| Formula | Symmetry | System | Functional | Remark | Result |
|---|---|---|---|---|---|
| MoSi2 | I4/mmm | free-standing 1.13 nm thick (110) film, 5 atomic layers, with 5.6 F atoms/nm² adsorbed in an ordered layer on the top face | RPBE on rescaled r2SCAN geometries | not checked against measurements | adsorption energy per F atom (against ½ F2, negative if bound, without zero-point energy) -3.43 eV |
| the aqueous conversion of [Co(C5H10NO2S)(H2O)3]⁺ (octahedral, quartet, ligand bound by 1 amine N, 1 carboxyl O and 1 thioether S) to [Co(C5H10NO2S)(H2O)2]⁺ (square pyramidal, quartet, ligand bound by 1 amine N, 1 carboxyl O and 1 thioether S) | - | balanced by liquid water; ligand, in any protonation state: L-methioninate | r2SCAN-D4/SMD//B3LYP-D4 with no outer waters | not checked against measurements | standard Gibbs energy change at 25 °C 16.4 kJ/mol |
| Si dangling bond bonded to two C atoms and one N atom near the interface between nitrided SiO$_{2}$ and 4H-SiC(11$\bar{2}$0) | - | 0.6 Å into the 4H-SiC from interface 1, total charge 0, reaction: Si-H + H2O → Si-OH + H2 | r2SCAN+rVV10 | one path at one site in one model; not checked against measurements | energy of the initial state relative to the neutral passivated site alone and H2O in the gas 0.11 eV; energy of the transition state relative to the neutral passivated site alone and H2O in the gas 1.16 eV; energy of the final state relative to the neutral passivated site alone and H2O in the gas -0.33 eV |
| MnCl2(10-14) | - | reaction Mn* + TMEDA(g) → Mn(TMEDA)* (TMEDA = tetramethylethylenediamine) at a top Mn atom (originally bonded to 5 Cl), in-plane supercell area: 1.58 nm2 | HSE06-D3(BJ)//r2SCAN+rVV10 | not checked against measurements | reaction energy of the ligand's uptake -1.58 eV |
| Ge4Se3S | P-1 | Al on Ge's site, an ordered alloy, on the 2i site with 1 S + 2 Se neighbours at a mean 2.53 Å | r2SCAN+rVV10 with HSE06 band edges | a charge may not be stable; this method missed its lab check on levels | zero phonon line (hole capture at charge -1) 0.79 eV; relaxation energy (hole capture at charge -1) 0.34 eV; mean phonon energy (hole capture at charge -1) 18 meV; lower bound on the Huang Rhys factor (hole capture at charge -1) 18.8; classical barrier to nonradiative capture (hole capture at charge -1) 0.15 eV; emission width at 300 K (hole capture at charge -1) 0.32 eV |
| a-InGaZnO4 obtained at a quenching rate of 270 K ps⁻¹ | - | In atom (bonded to 6 O; 2.68 Å from the defect) at interstitial H (charge +1; as a hydroxyl; nearest metals Ga at 2.4 Å, Ga at 2.6 Å, In at 2.7 Å, In at 2.8 Å and Ga at 2.9 Å) | LAK on r2SCAN geometries | such values missed their lab check, which had only other elements; a learned potential made the glass | quadrupole coupling C_Q of ¹¹⁵In 231 MHz |
| second transition state of Si-O bond breaking during aqueous etching of SiO2 with HF (modeled by the Si(OSiH3)(OH)2-OSiH3 cluster) | - | no further explicit waters, etchant at 1 mol/L, associative path; at this point: Si-O breaks and H transfer | B3LYP-D4/C-PCM | - | Si-O distance (bond to the leaving group) 1.900 Å; magnitude of the imaginary frequency 1339 cm-1 |
| BaSn3 | P63/mmc | relaxed using the r2SCAN functional | r2SCAN+SOC + Boltzmann transport with a constant mean free path | the same calculation in r2SCAN missed its lab check; so anisotropic that a polycrystal's value can lie far from the mean | ordinary weak-field Hall coefficient at 295 K (negative if electron-like) (field along a) -4.20 ×10⁻¹⁰ m³/C; ordinary weak-field Hall coefficient at 295 K (negative if electron-like) (field along c) -18.4 ×10⁻¹⁰ m³/C; ordinary weak-field Hall coefficient at 295 K (negative if electron-like) (averaged over directions) -8.93 ×10⁻¹⁰ m³/C |
| monoclinic ZrO2 | P21/c | interstitial P, in the growth that favours it most, with chemical potentials relative to the elements of 0 eV for P | r2SCAN with HSE06 band edges | a lower state may be missing; an unsure finite-size correction; not checked against measurements | formation energy with Fermi level at valence band top (charge +5) -10.24 eV; formation energy with Fermi level at valence band top (charge +4) -7.03 eV |
| Al3Ti | I4/mmm | antisite Al on the Ti sublattice (Al_Ti), tetragonal D0_22-ordered, space group I4/mmm (No. 139) | RPBE + dilute-defect thermodynamics | not checked against measurements | effective (Arrhenius) formation energy at 300 °C (stoichiometric crystal) 1.22 eV; effective (Arrhenius) formation energy at 300 °C (0.2 at.% excess Al) 0.00 eV; effective (Arrhenius) formation energy at 300 °C (0.2 at.% excess Ti) 2.45 eV |
| diamond cubic Si | Fd-3m | In–In defect pair (In_Si–In_Si), charge -1, spin 1/2, about D3d symmetry, nucleus: Si with 3 Si at 2.33 to 2.34 Å and 1 In at 2.51 Å, 2.51 Å from the atom with the most spin, mean of 6 alike | DD-PBE0 on HSE06 geometries | - | net spin on the atom (in its Voronoi cell) 0.031 electrons |
| NaZn4Sb3 | P63/mmc | relaxed using the r2SCAN functional | HSE06 | its Fermi surface is small, so slight doping could change this greatly; it has a gap, or nearly one, in some functional, so may be no metal | product ρλ of resistivity and mean free path (constant mean free path, along a) 549 ×10⁻¹⁶ Ω m²; product ρλ of resistivity and mean free path (constant mean free path, along c) 2400 ×10⁻¹⁶ Ω m²; product ρλ of resistivity and mean free path (constant mean free path, from the conductivity's mean over directions) 738 ×10⁻¹⁶ Ω m² |
| the Cu vacancy on Al-terminated θ-CuAl2(211) | - | ideal cut, lowest-energy termination | r2SCAN | not checked against measurements; its lowest form is Al vacancy plus Al on Cu's site; this ideal face wouldn't be stable in equilibrium | effective formation energy (against the bulk, stoichiometric crystal at 300 °C) 0.49 eV |
| TiSi2 | Fddd | Re incorporated on the Si sublattice (Re_Si), a < b < c axis setting | r2SCAN | - | relaxation volume (192-site supercell) 4.1 Å³; distance from the defect atom to the nearest Ti atom 2.56 Å; displacement of the Re defect atom from the center of its site 0.27 Å; Bader charge of the Re defect atom -0.88 e |
| Ta impurity at the (11-21) symmetric tilt boundary with [1-100] tilt axis in hexagonal close-packed Ru | - | solute concentration at the boundary of 1 atom/0.84 nm² | r2SCAN | this method missed its lab check | segregation energy from a substitutional site in bulk Ru (negative if bound) (most stable site) -0.34 eV |
| aqueous Si(OH)F2-CH2SiH3 | - | before any attack on the bond shown by the dash | ωB97M-V/SMD//B3LYP-D4 | - | Si-C Wiberg bond order (bond to the leaving group) 0.82; intrinsic atomic orbital charge on the central Si 1.97 e; intrinsic atomic orbital charge on the leaving C -1.16 e; HOMO energy -11.476 eV; LUMO energy (may be a diffuse state) 0.779 eV |
| single Cu adatom at a close-packed step of Mo(110) | - | - | transition-state theory on r2SCAN+rVV10 | this method missed its lab check on barriers; the slab's magnetism may be an artefact | rate per path of hopping along the step's foot (25 °C) 960000 s⁻¹; rate per path of hopping along the step's foot (100 °C) 1.9e+07 s⁻¹; rate per path of hopping along the step's foot (250 °C) 5.7e+08 s⁻¹; rate per path of hopping along the step's foot (400 °C) 3.8e+09 s⁻¹ |
| otherwise clean Ge(001)-2×1 with in-plane strain ε∥ = −1.5% | - | reaction PH2* → PH* + H* (decomposition of an adsorbed fragment; the group's H moves to a surface Ge atom that is two bonds from its site, and its P atom bonds to a surface Ge atom that is two bonds from its site) at the two atoms of one dimer (Ge-PH2 and Ge-H), 2.48 nm² simulation cell | rev-vdW-DF2//r2SCAN+rVV10 | not checked against measurements; a state with two lone dangling bonds may have a lower, spin-polarized form | reaction energy 0.70 eV |
| Al(CH3CH(CH2)CH3)2(ad) + RhCl3(ad) → Al(CH3CH(CH2)CH3)2Cl(ad) + RhCl2(ad) on RhAl(110) (Al/Rh-terminated) | - | - | harmonic transition-state theory on optB88-vdW//rev-vdW-DF2 | the same calculation in rev-vdW-DF2 missed its lab check on barriers; an adsorbate has partly split | log10 of the backward rate constant in s⁻¹ (300 °C, per site at unit coverages) -0.3 |
| gas-phase ligand exchange between SiHCl3 and Zn(C2H5)2 to form SiHCl2CH2CH3 and Zn(C2H5)Cl | - | - | CCSD(T)//ωB97X-D3(BJ) | not checked against measurements | reaction enthalpy at 298 K -87.3 kJ/mol |
| HNMe2 adsorbed on a free monolayer of MoS2 | - | molecularly adsorbed at 0.72 per nm² | r2SCAN+rVV10 | - | shortest nonbonded distance from adsorbate N to surface S 3.15 Å |
| H atom loss from gaseous SbHCl2 to form SbCl2 | - | - | ωB97M-V//ωB97X-D3(BJ) | not checked against measurements | bond dissociation energy at 0 K 2.57 eV |
| the gas-phase dissociative ionization e⁻ + InFCl2 → InCl2⁺ + F + 2 e⁻ | - | - | r2SCAN-D4//ωB97X-D3(BJ) | not checked against measurements | thermochemical threshold energy at 0 K 12.65 eV |
| clean (101) facet of anatase-phase TiO2 | - | ordered monolayer of the carboxylic acid C3H6O2 (R-COOH → RCOO* + H*, R = ethyl, H* on a surface anion), molecules packed at 2.58 per nm², 1 to a cell | r2SCAN+rVV10 on rev-vdW-DF2 geometries | not checked against measurements | reaction energy per molecule (from the uncoated surface and the gas, negative if favourable) -1.60 eV |
| amorphous In-Ga-Zn oxide (In:Ga:Zn = 3:1:2) | - | In atom (with a share of the trapped electrons; neighbours O at 2.16, 2.23, 2.24, 2.31 and 2.34 Å; nearest metal In at 2.96 Å; 2.6 Å from the defect) at interstitial H (charge -1; as a hydroxyl; nearest metals Zn at 2.4 Å, Zn at 2.4 Å, In at 2.6 Å, In at 2.7 Å and In at 2.9 Å) | LAK on r2SCAN geometries | such values missed their lab check, which had only other elements; a learned potential made the glass; the structure isn't a minimum in HSE06; it may ionize in a larger cell; metals trap two of the electrons, and in HSE06 such forms are almost never as stable as charge +1; includes a lasting rearrangement of the glass | quadrupole coupling C_Q of ¹¹⁵In -94 MHz; field-gradient asymmetry η 0.88 |
| OH-terminated disordered RuO2 layer on Ru(0001) at 3.8 OH/nm², modelling native ruthenium oxide | - | tetrakis(dimethylamido)hafnium adsorbed on a full inhibitor layer of (dimethylamino)trimethylsilane (bound by SiMe3(NMe2) + H* → SiC3H9* + C2H7N; 2.5 per nm²), less one molecule per cell,, 1.57 nm² periodic slab model | transition-state theory on rev-vdW-DF2//r2SCAN+rVV10 | not checked against measurements; its electronic state is in doubt; one patch of a glass that a learned potential made; with estimated vibrations | Arrhenius activation energy of molecular desorption (250 °C) 0.73 eV; log10 of the rate constant of molecular desorption in s⁻¹ (150 °C) 10.4; log10 of the rate constant of molecular desorption in s⁻¹ (250 °C) 12.1 |
| the reaction Ti(C2H5)F3* → Ti(C2H4)F3* + H* on Al-terminated γ-TiAl(110) | - | - | RPBE//rev-vdW-DF2 | this method puts whole depositions too far uphill | reaction energy (each species adsorbed separately) 0.40 eV |
| (101) face of alpha-cristobalite SiO2 carrying 4.9 hydroxyls per square nanometre as single silanols | - | surface O atom (bonded to Si, and to Hf of the adsorbate; 0.3 Å below the adsorbate-free surface's top heavy atom) beside the adsorbed product of the step O-HfI3* + NH3 → O-HfI2(NH2)* + HI (earlier: HfI4 binds at O-H and loses I as HI), coverage 0.61 × 10¹⁴ cm⁻² | r2SCAN ΔSCF on r2SCAN+rVV10 geometries | its lab check passed, but had no case like this; the product may have lower forms | core-level O 1s binding energy (from the vacuum level of the adsorbate-free surface, calibrated to one measured line) 537.09 eV; core-level O 1s binding-energy shift (relative to the substrate's own line) -0.89 eV; initial-state part of the O 1s shift (relative to the substrate's own line) -0.11 eV; final-state (screening) part of the O 1s shift (relative to the substrate's own line) -0.78 eV |
| the first intermediate in the aqueous cleavage of the Si-N bond of SiF3-NHSiH3 (a cluster model of silicon nitride) by HF with H3O⁺ | - | 3 further explicit waters, etchant at 1 mol/L, its parts already together, associative path; at this point: adduct | B3LYP-D4/C-PCM | - | Si-N distance (bond to the leaving group) 1.745 Å |
| bixbyite In2O3 | Ia-3 | interstitial O, net spin 0 μB at charge +2 and 1 μB at charge +1, in a metastable form at charge +2 | r2SCAN | one charge would lose its carrier to a band; from an extrapolated curve; such values missed their lab check | relaxation energy (charge +2, from the geometry of charge +1) 1.05 eV; relaxation energy (charge +1, from the geometry of charge +2) 3.39 eV |
| non-crystalline HfAl2O5 | - | one He atom, TS geometry, bottleneck site of one supercell, within a ring formed by 2 Al, 3 Hf and 5 O atoms, centred 1.63 Å from the closest atom of the undistorted network, shortest contact He···O = 1.99 Å | r2SCAN+rVV10 | a learned potential made the glass | Bader charge of He -0.04 e; largest displacement of an atom of the glass 0.43 Å; strain energy of the glass 0.44 eV |
| pristine W(110) | - | bis(ethylbenzene)molybdenum adsorbed on a full inhibitor layer of 3-hexyne (bound by hexyne → C6H9* + ½ H2; 3.4 per nm²), less one molecule per cell,, 1.48 nm² periodic slab model | rev-vdW-DF2//r2SCAN+rVV10 | not checked against measurements; a structure isn't fully relaxed | molecular adsorption energy (negative if bound) -0.93 eV |